Computed values

Calculations on Cu3Au-type Ni<sub>3</sub>Mn(111) surface (8.1 Å film) with DFT (PBEsol) yield an electronic density of states near the Fermi level (within about 0.2 eV) of 1.233 states/eV per atom, a near-E<sub>F</sub> spin polarization of -11.97 % and a largest single-site spin moment (m<sub>max</sub>) of 3.517 μB.
Experimentally, AgGaTe2 (I-42d) has a band gap of 1.32 eV (chalcopyrite, direct). With DFT (PBEsol), we obtain for silver gallium ditelluride (AgGaTe<sub>2</sub>) (I-42d, #122) a computed E<sub>g</sub> of 0.36 eV.
Calculations on WTiO<sub>4</sub>(100) surface (I-4m2, #119) (3.9 Å film) with r2SCAN meta-GGA yield a work function of 3.81 eV.
Calculations on AuCsBr3 perovskite (I4/mmm) with DFT (PBEsol) yield a heat of formation of -1.12 eV atom⁻¹.
With DFT (PBEsol), we obtain for ordered In<sub>0.25</sub>Al<sub>0.75</sub>N (Cm, #8) a shortest nearest-neighbor distance of 1.860 Å.
Measurements on Al2O3 (C2/m) find a band gap of 7.4 eV (θ). Calculations on theta-aluminium oxide (C2/m, #12) with PBE+D3(BJ) yield a computed E<sub>g</sub> of 4.40 eV.
With DFT (PBEsol), we obtain for an iron-for-cobalt substitution (Fe<sub>Co</sub>) (site 1 of 2) in La<sub>2</sub>Co<sub>3</sub> (Cmce, #64) (5.56% Fe) a lattice parameter along the a axis of 4.688 Å, a b-axis lattice constant of 10.11 Å, a lattice parameter c of 7.660 Å, a mean distance between the dopant and its 4 nearest neighbours of 2.358 Å and a lattice volume change on a per-atom basis of 0.331 %.
Calculations on Pt2Mo-type VNi<sub>2</sub>(001) surface (7.5 Å film) with DFT (PBE) yield an electronic density of states near the Fermi level (within about 0.2 eV) of 1.408 states/eV per atom.